Task: estimate the the study of a defect (r²SCAN+rVV10, along one configuration coordinate) result for P on S's site in LuSI (Pmmn) (remark: relaxed again to a c axis 11% shorter than its try's).
Answer: acceptor emission bandwidth at RT 0.40 eV and defect electron-phonon coupling strength (Huang-Rhys S) 29.4

Task: estimate the r²SCAN+rVV10 result for TbMgRhIn3 (Pmma).
Answer: bulk modulus B 85 GPa

Q: What does r²SCAN+rVV10 give for SrLuScGa2OS6 (P312, No. 149)?
A: The theoretical density is 3.97 g cm⁻³, the decomposition energy (negative if stable) is 191 meV per atom and the cohesive energy Ec is 4.99 eV per atom.

Q: What does r2SCAN meta-GGA give for CaZn3As3 (P63mc, No. 186)?
A: The E_form is -0.55 eV per atom.

Task: estimate the r2SCAN meta-GGA result for ScZr2V3N3 (Pmm2).
Answer: volume per atom 12.8 Å³ per atom

Task: estimate the r2SCAN meta-GGA result for Zr3V2Si3C (P63/mcm, No. 193).
Answer: E_form -0.86 eV per atom

Task: estimate the r²SCAN+rVV10 result for the YAl3C3(102) surface (Pnma, No. 62).
Answer: surface formation energy 2.17 J/m2

Q: What does the study of a defect (r²SCAN, against HSE06's band edges) give for chlorine at an interstitial site in high-pressure clinoenstatite (MgSiO3)?
A: The ΔHf of the defect at EF = E_VBM + Eg/2 in its most favorable growth limit is 5.86 eV and the formation energy of interstitial Cl at mid-gap, referenced to elemental Cl is 4.66 eV.

Task: estimate the vdW-DF-cx result for the (01-12) surface of As3Se2 (R-3m).
Answer: surface formation energy 0.27 J/m2

Q: What does r2SCAN meta-GGA give for the CuV2O4(100) surface (Fd-3m, No. 227)?
A: The r2SCAN energy change on adsorption of H2 without dissociation is -0.16 eV.

Q: What does r²SCAN+U give for ZnNiTcO4 (C2221, No. 20) (remark: the magnetic order is undecided)?
A: The maximum local magnetic moment is 1.67 μ_B, the magnetisation μ0M is 0.00 T and the energy by which FM order is favored over the best competing order is -37 meV per magnetic atom.

Q: What does r2SCAN meta-GGA give for B2AsP (I-42d, No. 122)?
A: The volume per atom is 12.6 Å³ per atom.

Task: estimate the r2SCAN meta-GGA result for MgAl2SnN4 (Pc, No. 7).
Answer: net spin moment 0.00 Bohr magnetons per atom

Task: estimate the r²SCAN+U ΔSCF, scaled to measurement result for CaMgW2O8 (P21/c).
Answer: energy of the first 4f→5d absorption band of Ce³⁺ 3.40 eV

Q: What does r2SCAN meta-GGA give for the Ta35WN18(-111) surface (P1, No. 1)?
A: The surface formation energy is 2.79 J/m2.

Task: estimate the r2SCAN meta-GGA result for CsLi2Ti30Mo6N39 (P-3, No. 147).
Answer: net spin moment 0.00 Bohr magnetons per atom